Calculated properties

DFT-PBEsol run on a 6-atom Ag cluster on θ-TaN(0001), with a full layer of NH in the places of the next N, lowest flat-lying form (remark: an idealized termination) finished: shortest Ag-Ag distance within the cluster = 2.66 Å, shortest distance to a surface H atom = 2.47 Å, net Bader charge on the cluster = -0.09 e, net Hirshfeld spin moment on the cluster = 0.0 μB, adhesion energy against the free cluster frozen in this shape (positive if bound) = 0.76 eV
r2SCAN+rVV10 run on Ag_5/WC(0001)-W (clean surface, W-terminated), lowest in energy among the flat-lying isomers finished: shortest Ag-Ag distance within the cluster = 2.83 Å, shortest distance to a surface W atom = 2.74 Å, net Bader charge on the cluster = -1.15 e, net Hirshfeld spin moment on the cluster = 0.0 μB, adhesion energy against the free cluster frozen in this shape (positive if bound) = 9.12 eV
r2SCAN+rVV10 run on a 2-atom Ag cluster on bare β-Si3N4(0001), lowest flat-lying form (remark: the surface is metastable, as it has a lower form; the flat form isn't level) finished: shortest Ag-Ag distance within the cluster = 2.87 Å, shortest distance to a surface N atom = 2.22 Å, net Bader charge on the cluster = 0.39 e, net Hirshfeld spin moment on the cluster = 0.0 μB, adhesion energy against the free cluster frozen in this shape (positive if bound) = 3.66 eV
r2SCAN+rVV10 run on a 4-atom Ag cluster on Mo(110), lowest flat-lying form finished: shortest Ag-Ag distance within the cluster = 2.86 Å, shortest distance to a surface Mo atom = 2.72 Å, net Bader charge on the cluster = -0.88 e, net Hirshfeld spin moment on the cluster = 0.0 μB, adhesion energy against the free cluster frozen in this shape (positive if bound) = 8.33 eV
r2SCAN+rVV10 run on Ag_4 cluster adsorbed on Pt(111), most stable 3D or vertical isomer (remark: the program warned about an electronic state) finished: shortest Ag-Ag distance within the cluster = 2.71 Å, shortest distance to a surface Pt atom = 2.71 Å, net Bader charge on the cluster = 0.68 e, net Hirshfeld spin moment on the cluster = 0.0 μB, adhesion energy against the free cluster frozen in this shape (positive if bound) = 7.75 eV
r2SCAN+rVV10 run on a 3-atom Ag cluster on bare InP(110), lowest heaped or upright form finished: shortest Ag-Ag distance within the cluster = 2.65 Å, shortest distance to a surface P atom = 2.37 Å, net Bader charge on the cluster = 0.05 e, net Hirshfeld spin moment on the cluster = 0.6 μB, adhesion energy against the free cluster frozen in this shape (positive if bound) = 2.86 eV
r2SCAN+rVV10 run on Ag_4 cluster adsorbed on Cu(100), lowest in energy among the flat-lying isomers finished: shortest Ag-Ag distance within the cluster = 2.78 Å, shortest distance to a surface Cu atom = 2.56 Å, net Bader charge on the cluster = -0.23 e, net Hirshfeld spin moment on the cluster = 0.0 μB, adhesion energy against the free cluster frozen in this shape (positive if bound) = 7.96 eV
r2SCAN+rVV10 run on 4-atom Ag cluster on the bare TaC(100) surface, most stable 3D or vertical isomer finished: shortest Ag-Ag distance within the cluster = 2.67 Å, shortest distance to a surface C atom = 2.19 Å, net Bader charge on the cluster = -0.21 e, net Hirshfeld spin moment on the cluster = 0.0 μB, adhesion energy against the free cluster frozen in this shape (positive if bound) = 4.63 eV
r2SCAN+rVV10 run on Ag3 on S-deficient monolayer MoS2 (freestanding, one S vacancy per 16 top S sites), most stable 3D or vertical isomer finished: shortest Ag-Ag distance within the cluster = 2.60 Å, shortest distance to a surface S atom = 2.49 Å, net Bader charge on the cluster = 0.27 e, net Hirshfeld spin moment on the cluster = 0.1 μB, adhesion energy against the free cluster frozen in this shape (positive if bound) = 3.70 eV
DFT-PBEsol run on Ag_2 cluster adsorbed on Ti(0001), lowest in energy among the flat-lying isomers (remark: the program warned about an electronic state; the slab's magnetism may be an artefact) finished: shortest Ag-Ag distance within the cluster = 2.92 Å, shortest distance to a surface Ti atom = 2.64 Å, net Hirshfeld spin moment on the cluster = 0.0 μB, adhesion energy against the free cluster frozen in this shape (positive if bound) = 5.04 eV
r2SCAN+rVV10 run on 4-atom Ag cluster on the bare ZrN(100) surface, lowest in energy among the flat-lying isomers finished: shortest Ag-Ag distance within the cluster = 2.72 Å, shortest distance to a surface N atom = 2.71 Å, net Bader charge on the cluster = -1.17 e, net Hirshfeld spin moment on the cluster = 0.0 μB, adhesion energy against the free cluster frozen in this shape (positive if bound) = 4.96 eV
r2SCAN+rVV10 run on Ag_6 cluster on monolayer WS2, most stable 3D or vertical isomer finished: shortest Ag-Ag distance within the cluster = 2.69 Å, shortest distance to a surface S atom = 2.60 Å, net Bader charge on the cluster = 0.42 e, net Hirshfeld spin moment on the cluster = 0.0 μB, adhesion energy against the free cluster frozen in this shape (positive if bound) = 2.25 eV
r2SCAN+rVV10 run on a 2-atom Ag cluster on monolayer WSe2, lowest flat-lying form finished: shortest Ag-Ag distance within the cluster = 2.58 Å, shortest distance to a surface Se atom = 2.83 Å, net Bader charge on the cluster = 0.14 e, net Hirshfeld spin moment on the cluster = 0.0 μB, adhesion energy against the free cluster frozen in this shape (positive if bound) = 0.84 eV
r2SCAN+rVV10 run on a 6-atom Ag cluster on Ru(0001), with a full layer of H in fcc hollows, lowest heaped or upright form finished: shortest Ag-Ag distance within the cluster = 2.69 Å, shortest distance to a surface H atom = 2.04 Å, net Bader charge on the cluster = 0.72 e, net Hirshfeld spin moment on the cluster = 0.0 μB, adhesion energy against the free cluster frozen in this shape (positive if bound) = 6.12 eV
r2SCAN+rVV10 run on 6-atom Ag cluster on TiN(111) terminated by a complete F layer at the positions of the next N layer, lowest in energy among the flat-lying isomers (remark: an idealized termination) finished: shortest Ag-Ag distance within the cluster = 2.65 Å, shortest distance to a surface F atom = 3.03 Å, net Bader charge on the cluster = 0.19 e, net Hirshfeld spin moment on the cluster = 0.0 μB, adhesion energy against the free cluster frozen in this shape (positive if bound) = 0.99 eV
r2SCAN+rVV10 run on Ag cluster of 3 atoms on the hydroxylated α-Al2O3(0001) surface, with 15.3 bridging OH per nm², most stable 3D or vertical isomer finished: shortest Ag-Ag distance within the cluster = 2.57 Å, shortest distance to a surface O atom = 2.20 Å, net Bader charge on the cluster = -0.03 e, net Hirshfeld spin moment on the cluster = 0.8 μB, adhesion energy against the free cluster frozen in this shape (positive if bound) = 1.46 eV